{"formula": "CaO₂H₂(0001)/hexagonal MoS₂(0001)", "xc": "r²SCAN+rVV10", "separation work [J/m^2]": 0.247, "shortest film–substrate distance [Å]": 2.47, "dipole-induced potential shift at the interface [eV]": -0.177}
{"formula": "TaSi₂(101̄0)/CaF₂(110)", "xc": "r²SCAN+rVV10", "remark": "this method failed a lab check: work of separation", "separation work [J/m^2]": 1.26}
{"formula": "Pnma PdSi(011) on F-43m ZnS(100)", "xc": "r²SCAN+rVV10", "remark": "this method failed a lab check: work of separation", "separation work [J/m^2]": 1.06}
{"formula": "HfS₂(0001)/tetragonal HfO₂(101)", "xc": "r²SCAN+rVV10", "separation work [J/m^2]": 0.450, "shortest film–substrate distance [Å]": 3.12, "dipole-induced potential shift at the interface [eV]": -0.711}
{"formula": "AgI(100)/Ag₂SiS₃(001)", "xc": "r²SCAN+rVV10", "separation work [J/m^2]": 0.561, "shortest film–substrate distance [Å]": 2.56, "dipole-induced potential shift at the interface [eV]": 0.482}
{"formula": "HoRh(100)/monoclinic ZrO₂(111̄)", "xc": "r²SCAN+rVV10", "remark": "this method failed a lab check: work of separation", "separation work [J/m^2]": 1.98}
{"formula": "AlB2-type YSi₂(101̄0)/SrTiO₃(100)", "xc": "r²SCAN+rVV10", "remark": "this method failed a lab check: work of separation", "separation work [J/m^2]": 1.50}
{"formula": "GaSb(110)/InGaSb₂(112) [zincblende (110)], coincidence cell 2", "xc": "r²SCAN+rVV10", "separation work [J/m^2]": 1.27, "shortest film–substrate distance [Å]": 2.65, "dipole-induced potential shift at the interface [eV]": 0.0681}
{"formula": "Fm-3m Co2FeSi(100) on I4/mmm SnF4(001)", "xc": "r²SCAN+rVV10", "remark": "this method failed a lab check: work of separation", "separation work [J/m^2]": 1.09}
{"formula": "BiScO₃(010)/Ge(110)", "xc": "r²SCAN+rVV10", "separation work [J/m^2]": 1.35, "shortest film–substrate distance [Å]": 1.83, "dipole-induced potential shift at the interface [eV]": -1.08}
{"formula": "Ag(111)/Ba₃Nb₂O₈(0001)", "xc": "r²SCAN+rVV10", "remark": "this method failed a lab check: work of separation", "separation work [J/m^2]": 0.379}
{"formula": "Fd-3m LaNi2(110) on Ama2 Sr2SnS4(100)", "xc": "r²SCAN+rVV10", "remark": "this method failed a lab check: work of separation", "separation work [J/m^2]": 2.14}